According to rev-vdW-DF2, hexagonal Ta<sub>5</sub>VN<sub>6</sub> (space group No. 174) has a density of states within about 0.4 eV of the Fermi level of 0.176 states/eV per atom. At the PBEsol level, orthorhombic MoFeIr<sub>2</sub>B<sub>2</sub> (space group No. 31) (under biaxial strain of -1% in the (010) plane) shows a density of states within about 0.4 eV of the Fermi level of 0.589 states/eV per atom, a spin polarisation near the Fermi level of -2.93 %, a largest spin moment on one atom of 2.122 μB, an energy relative to the unstrained cell of 2.642 meV/atom and a mean in-plane stress, positive in tension of -3.592 GPa. According to PBE, InB5P6 (space group Cm) has a density of states within about 0.4 eV of the Fermi level of 0.087 states/eV per atom. According to LAK, hexagonal Sc<sub>5</sub>PtSb<sub>3</sub> (space group No. 193) (under biaxial strain of +3% in the (0001) plane) has a density of states within about 0.4 eV of the Fermi level of 0.823 states/eV per atom. According to PBE, rhombohedral Ti<sub>7</sub>CN<sub>6</sub> (space group No. 166) ([0001] axis strained uniaxially by +1.2%) has a density of states within about 0.4 eV of the Fermi level of 0.406 states/eV per atom, an energy relative to the unstrained cell of 1.726 meV/atom and a uniaxial stress, positive in tension of 4.909 GPa. According to PBEsol, orthorhombic Nb<sub>3</sub>N<sub>2</sub>O<sub>3</sub> (space group No. 36) has a density of states within about 0.4 eV of the Fermi level of 0.271 states/eV per atom. At the PBEsol level, orthorhombic FePtNi<sub>6</sub> (space group No. 63) (under biaxial strain of +0.75% in the (010) plane) shows a density of states within about 0.4 eV of the Fermi level of 1.175 states/eV per atom, a spin polarisation near the Fermi level of -52.87 %, a largest spin moment on one atom of 2.866 μB, an energy relative to the unstrained cell of 1.697 meV/atom and a mean in-plane stress, positive in tension of 3.141 GPa. At the r²SCAN+rVV10 level, orthorhombic Os<sub>2</sub>B<sub>3</sub>C (space group No. 31) shows a density of states within about 0.4 eV of the Fermi level of 0.352 states/eV per atom. At the AM05 level, orthorhombic Co<sub>5</sub>Pd (space group No. 38) (under biaxial strain of +1.5% in the (001) plane) shows a density of states within about 0.4 eV of the Fermi level of 0.995 states/eV per atom, a spin polarisation near the Fermi level of -61.61 % and a largest spin moment on one atom of 1.728 μB. At the LDA level, Ta3C2Si (space group P63/mmc) shows a density of states within about 0.4 eV of the Fermi level of 0.441 states/eV per atom. At the r²SCAN+rVV10 level, hexagonal TaMoPt<sub>2</sub>Se<sub>8</sub> (space group No. 187) ([1-100] axis strained uniaxially by -1.6%) shows a density of states within about 0.4 eV of the Fermi level of 0.507 states/eV per atom, an energy relative to the unstrained cell of 2.107 meV/atom and a uniaxial stress, positive in tension of -1.898 GPa. According to PBEsol, tetragonal MgV<sub>2</sub>O<sub>4</sub> (space group No. 141) has a density of states within about 0.4 eV of the Fermi level of 0.624 states/eV per atom.